Calculated properties

Al$_2$SiO$_5$ in non-crystalline form, reaction Al-O + H2 → Al-H + H-O of one molecule with one Al-O bond, one site selected for a low-lying transition state and product, d(Al–O) = 1.7 Å, ∠Al–O–Al = 126°, attacked Al with 4 O neighbors, leaving O with 2 Al / r²SCAN on r²SCAN+rVV10 geometries (remark: not checked against measurements; a learned potential made the glass; the search is unsure in glasses with a metal) / energy of the pre-reaction complex relative to the gas-phase molecule and the bare glass 0.07 eV
alpha-Al$_2$O$_3$ (R-3c), Mg$_\text{Al}$–C$_\text{Al}$ complex, charge +1, spin 1/2, about C1 symmetry, nucleus: Al with 6 O at 1.82 to 1.99 Å, 1.82 Å from the atom with the most spin / r²SCAN on HSE06 geometries / aluminum-27 nuclear quadrupole coupling eQV_zz/h -3.82 MHz / site spin magnetisation (Voronoi-cell integration) -0.007 electrons
near-interface N_O plus H in an a-SiO$_2$/a-InGaZnO$_4$ stack, 1.1 Å deep in a-InGaZnO$_4$, measured from interface 2 / DFT-HSE06 (remark: one site in one model; the passivant doesn't stay bonded at the defect; its depth differs with its charge) / net spin moment, q = +5 1 Bohr magnetons / largest Hirshfeld-projected spin on any one atom, an N atom, charge state +5 0.46 Bohr magnetons
amorphous SiO$_2$ with one OH group per six Si atoms (Si$_{36}$O$_{75}$H$_6$ model), one Cl2 molecule, at the bottleneck of one simulation cell, centered 0.73 Å from the nearest atom of the unperturbed glass, shortest guest–host contact Cl···H 2.31 Å / transition-state theory on r²SCAN+rVV10 (remark: not checked against measurements; the glass is a bond-switching model; may hold only below about 10^3 Pa; uncertain by an order of magnitude or more; a real film may be far more permeable) / decimal logarithm of the permeability P (mol m⁻¹ s⁻¹ Pa⁻¹) of that simulation cell in the dilute-gas limit at 25 °C -31.7
monoclinic HfO2 (P21/c), Sn on Hf's site next to W on Hf's site, charge +1, spin 1/2, about C1 symmetry, nucleus: O with 1 W at 1.93 Å and 2 Hf at 2.17 Å, 1.93 Å from the atom with the most spin / DD-PBE0 on HSE06 geometries / isotropic hyperfine interaction with the oxygen-17 nucleus 3.40 MHz / ¹⁷O dipolar hyperfine coupling T (A∥ = a$_{iso}$ + 2T) -6.06 MHz / site spin magnetisation (Voronoi-cell integration) 0.033 electrons
clean InAs(001)-β2(2×4), reaction CCl4(g) → CCl3* + Cl* (dissociative adsorption; CCl3 goes to the As atom and Cl to the In atom) at a threefold atom at the trench's edge and the dimer atom that it bears (bare In and bare As), 2.96 nm² cell / r²SCAN+rVV10 / C-As bond length of the newly formed bond in the product 2.02 Å / Cl-In bond length of the newly formed bond in the product 2.38 Å
rutile SnO$_2$ (P4$_2$/mnm), N$_\text{O}$–Ga$_\text{Sn}$ complex, charge +4, C1 symmetry, local vibrational mode: the 3rd highest of 4 found about its light atoms / HSE06 at r²SCAN's lattice (remark: its lab check passed, but had no case like this; may lie within the host's longitudinal optical band) / ω$_{harm}$ 842 1/cm
cubic Y$_2$O$_3$, N$_\text{O}$–Ge$_\text{Y}$ complex, charge -1, spin 1/2, on the Y site with 6 O at a mean 2.28 Å, about C1 symmetry, nucleus: O with 1 Ge at 1.91 Å and 3 Y at 2.32 to 2.40 Å, 1.91 Å from the atom with the most spin / DFT-HSE06 (remark: this charge is never the stable one) / isotropic hyperfine interaction with the oxygen-17 nucleus -59.3 MHz / ¹⁷O dipolar hyperfine coupling T (A∥ = a$_{iso}$ + 2T) -12.5 MHz / ¹⁷O quadrupolar coupling constant C$_Q$ -4.13 MHz / electric field gradient asymmetry parameter 0.38 / site spin magnetisation (Voronoi-cell integration) 0.078 electrons / integrated s spin density inside the atomic PAW sphere 0.007 electrons